DFT results

NO adsorbed on Ru(0001) precovered with 1.3 dmbd per nm² (1.59 nm² cell, dmbd: 2,3-dimethylbutadiene) was studied in RPBE//rev-vdW-DF2 (remark: the same calculation in rev-vdW-DF2 missed its lab check on clean surfaces; the clean surface's cell may differ in width), where its change in adsorption energy relative to the clean surface (positive = weaker binding) equals -0.02 eV.
Within optB88-vdW//rev-vdW-DF2, Ir(C2H4)Cp adsorbed on Ir(211) precovered with 4.4 CO per nm² (supercell area of 1.82 nm²) (remark: the same calculation in rev-vdW-DF2 missed its lab check on clean surfaces; the clean surface's cell may differ in width) is found to have a change in adsorption energy relative to the clean surface (positive = weaker binding) of 0.35 eV.
Within RPBE//rev-vdW-DF2, Si2H6(ads) on (Co,Si)-terminated CoSi(100) (Si precoverage = 13.7 atoms/nm²) (supercell area of 1.17 nm²) (remark: the same calculation in rev-vdW-DF2 missed its lab check on clean surfaces; an adsorbed state may be short-lived; it may split as it lands; it binds differently on the clean surface) is found to have a change in adsorption energy relative to the clean surface (positive = weaker binding) of 1.56 eV.
SiHCl3 adsorbed on the PF3-precovered Si-terminated Mo3Si(110) surface (3.7 PF3/nm²) (supercell area of 1.35 nm²) was studied in r2SCAN+rVV10//rev-vdW-DF2 (remark: the same calculation in rev-vdW-DF2 missed its lab check on clean surfaces; it binds differently on the clean surface), where its change in adsorption energy relative to the clean surface (positive = weaker binding) equals -0.10 eV.
HCOOH adsorbed on Mo(110) precovered with 1.7 C6H6 per nm² (1.75 nm² cell) was studied in r2SCAN+rVV10//rev-vdW-DF2 (remark: the same calculation in rev-vdW-DF2 missed its lab check on clean surfaces; the clean surface's cell may differ in width), where its change in adsorption energy relative to the clean surface (positive = weaker binding) equals 0.02 eV.
NH2 on MeCp-covered Rh(111) (MeCp coverage 1.9 nm⁻²) (supercell area of 1.57 nm²) was studied in RPBE//rev-vdW-DF2 (remark: the same calculation in rev-vdW-DF2 missed its lab check on clean surfaces; the clean surface's cell may differ in width), where its change in adsorption energy relative to the clean surface (positive = weaker binding) equals 0.14 eV.
Ru(CO)4 adsorbed on the Ru/Si-terminated (110) facet of RuSi with CsCl-type structure at an Cl precoverage of 5.1 per nm² (supercell area of 0.97 nm²) was studied in optB88-vdW//rev-vdW-DF2 (remark: the same calculation in rev-vdW-DF2 missed its lab check on clean surfaces; the layer rearranges into a higher form than its reference, and a lower one may exist; it may split as it lands), where its change in adsorption energy relative to the clean surface (positive = weaker binding) equals 0.04 eV.
Within rev-vdW-DF2, Co(CO)3(NO) adsorbed on Al/Co-terminated CoAl(110) precovered with 4.4 CH3 per nm² (0.91 nm² cell) (remark: this method missed its lab check on clean surfaces; the layer rearranges into a higher form than its reference, and a lower one may exist; an adsorbed state may be short-lived) is found to have a change in adsorption energy relative to the clean surface (positive = weaker binding) of 0.44 eV.